Calculated properties

[PBEsol] CuCd₄As₃ [P6̄m2, hexagonal], at 0.5 GPa: change in volume = -0.956 %
[RPBE] ScZnAlC₂ [P4̄m2, tetragonal]: computed band gap = 0.61 eV